Computed values

## Si₂CGe in P3m1, substitutional Ga on the Si site (4-fold site), 1 in every 18 substituted
GGA-PBEsol results
remark: doubtful
d_avg (doped site to nearest atom): 2.019 Å

## Sc2InGaSi4O14 in C2
GGA-PBEsol results
average distance between In and its 6 nearest neighbours: 2.153 Å
average distance between Ga and its 6 nearest neighbours: 2.027 Å

## ordered Sn₀.₄Si₀.₁Ge₀.₅ in Imm2
TPSS results
density of states within about 0.4 eV of the Fermi energy: 0.101 states/eV per atom

## ordered RbBr₀.₅I₀.₅ in P4/mmm, neutral H interstitial, 32-atom cell, μ_i = μ_i(pure element)
PET-OMat-S (machine-learned potential) results
ΔE_f: 2.06 eV

## Zn2SSe in P3m1, under +3% of biaxial strain in the (0001) plane
GGA-PBEsol results
length of lattice vector a: 3.997 Å
lattice constant c: 6.249 Å

## ordered MgSn₀.₅Ge₀.₅O₃ in R3, neutral Sn self-interstitial, 40-atom host supercell
r²SCAN results
theoretical largest gap near E_F: 2.141 eV
theoretical ε(lowest unoccupied) − ε(highest occupied): 2.141 eV

## CoPt₂NiSi₂ in R3m, (11-20) surface, thickness t = 3.9 Å
LDA results
density of states within about 0.2 eV of the Fermi energy: 0.804 states/eV per atom

## ordered Al₀.₅Ga₀.₅N in P3m1, neutral Ga vacancy, 36-atom host supercell
GGA-PBE results
remark: doubtful: the moment doesn't fit the electron count, so bands are partly filled on this k-mesh
theoretical largest gap near E_F: 1.988 eV
theoretical ε(lowest unoccupied) − ε(highest occupied): 0.000 eV